Simulation summary

Calculations on a neutral vacant Mo site in β-MoSi2 (No. 180) (supercell size: 27 atoms, chemical potential limit: Si-rich) with PBE yield a formation enthalpy of 1.56 eV.

Calculations on a neutral Li interstitial in LaYNb2O8 (C2) (24-atom cell, from the pure elements) with LAK (remark: doubtful: it includes the strain energy of another functional's geometry) yield a formation enthalpy of 0.91 eV.

Calculations on a 2D slab of As2Se3 (No. 166) (2 monolayers) with r²SCAN+rVV10 yield an electron affinity of 4.62 eV.

With HSE06@PBE, we obtain for a neutral Sb vacancy (site 1 of 2) in KNaSb2O6 (R3) (30-atom cell) a computed gap between the highest occupied and lowest unoccupied levels of 1.699 eV, a total magnetization of the cell of 5 Bohr magnetons and a max. atomic spin moment ms of 0.532 Bohr magnetons.

With PBE, we obtain for N substituting for O (site 4 of 4) in HfSnSi2O8 (Cmm2) (1 in 16) a substitutional energy of 4.50 eV.

With LDA, we obtain for a neutral Mo vacancy (site 4 of 4) in MoSTe (P3m1) (36-atom cell) a D(E) averaged from about 0.4 eV below to about 0.4 eV above EF of 0.266 states/eV per atom.

With PBE, we obtain for SrPd2As2 (No. 139) a ΔHf of -0.75 eV per atom.

Calculations on the (10-10) surface of WP (No. 186) (5.2 Å thin film) with WC (remark: doubtful: it includes the strain energy of another functional's geometry) yield a surface energy γ of 1.30 J/m2.